P1 Pb3 Sb1 (P2), P2-ordered by rSCAN => density of states within about 0.4 eV of the Fermi level 0.339 states/eV per atom
B2 Mo1 (P6₃/mmc), under uniaxial strain of +0.75% in the [1-100] direction by DFT (PBEsol) => density of states within about 0.4 eV of the Fermi level 0.279 states/eV per atom, energy relative to the unstrained cell 0.782 meV/atom, uniaxial stress, positive in tension 4.021 GPa
Al3 C4 Ti2 (P6₃/mmc) by vdW-DF-cx => density of states within about 0.4 eV of the Fermi level 0.166 states/eV per atom
Al7 Mo1 Pt3 W1 (P312), -4.5% equibiaxial strain in (11-20) by DFT (r2SCAN) => density of states within about 0.4 eV of the Fermi level 0.382 states/eV per atom, energy relative to the unstrained cell 59.92 meV/atom, mean in-plane stress, positive in tension -15.02 GPa
Hf1 S8 W3 (P-6m2) by vdW-DF-cx => density of states within about 0.4 eV of the Fermi level 0.104 states/eV per atom
Mo3 Re1 S5 Se3 (P3m1), +1.6% equibiaxial strain in (0001) by LAK (remark: doubtful) => density of states within about 0.4 eV of the Fermi level 0.150 states/eV per atom, spin polarisation near the Fermi level 59.80 %
O12 Re1 W3 (Cm), P = 5 GPa by DFT (LDA) => density of states within about 0.4 eV of the Fermi level 0.117 states/eV per atom
B2 C1 Mo3 (Amm2) by r²SCAN+SOC => density of states within about 0.4 eV of the Fermi level 0.443 states/eV per atom
Zr2SSe3 (P-3m1) by DFT (PBE) (remark: doubtful) => density of states within about 0.4 eV of the Fermi level 0.270 states/eV per atom
Cr1 N4 Nb1 W2 (P3m1), -2% equibiaxial strain in (0001) by DFT (r2SCAN) => density of states within about 0.4 eV of the Fermi level 0.434 states/eV per atom, mean in-plane stress, positive in tension -16.42 GPa
Mo3 Re1 S4 Te4 (Pm), P = 1 GPa by SCAN => density of states within about 0.4 eV of the Fermi level 0.309 states/eV per atom
Hf2 N4 Nb1 Ta1 (P-6m2), P-6m2 atomic arrangement with 20% mixed pairs by DFT (r2SCAN) => density of states within about 0.4 eV of the Fermi level 0.303 states/eV per atom, energy relative to the P3m1 order with 20% unlike pairs 8.354 meV/atom